Computed values

gas-phase abstraction Ir(MeCp)(chd) + H → Ir(cyclo[CH2CHCHCHCHCH])(MeCp) + H2, chd: 1,3-cyclohexadiene; ωB97X-D3(BJ); q_Ir (Hirshfeld, product 1): 0.15 e; H–H bond distance (new bond, second product): 0.76 Å; Mayer bond order between the two newly bonded H atoms of the second product: 1.00
abstraction reaction IrCl3 + SiH3 → IrCl2 + SiH3Cl in the gas phase; ωB97X-D3(BJ); q_Ir (Hirshfeld, product 1): 0.27 e; Si-Cl bond length in the second product (bond formed by the reaction): 2.05 Å; Mayer bond order of the new Si-Cl bond in the second product: 1.13; Hirshfeld partial charge q(Si) in the second product: 0.34 e